First-principles data

Task: estimate the MGGAC result for the (100) surface of In4AlP5 (I-4m2) (6.1 Å film).
Answer: ionization energy 5.8 eV

Q: What does DFT-PBEsol give for the (001) tetragonal Co₂Ni surface (#141) (20.7-Å-thick slab)?
A: The surface energy γ is 2.8 J/m^2.

Task: estimate the DFT-PBEsol result for the (100) orthorhombic MgHg₂S₃ surface (#36) (12.3-Å-thick slab).
Answer: surface energy γ 0.2 J/m^2

Task: estimate the MACE-MPA-0 (machine-learned potential) result for tetragonal TiRh₃In₂ (#123).
Answer: mean atomic volume 16 Å3/atom

Task: estimate the DFT-HSE06 result for the (110) cubic TiIrPdCu surface (#216) (10.7-Å-thick slab).
Answer: computed band-gap energy 0.0 eV

Task: estimate the OFR2 result for orthorhombic MnV₃Cr₃Ru (#47).
Answer: DOS near EF (about ±0.4 eV) 0.721 states/eV per atom

Q: What does DFT-r2SCAN give for Ge substituting for Al in WAlO4 (C2/m) (1 in 6)?
A: The maximum local spin moment is 0.211 Bohr magnetons.

Task: estimate the DFT-PBEsol result for WPt14Pd (P4/mmm).
Answer: DOS near EF (about ±0.4 eV) 1.197 states/eV per atom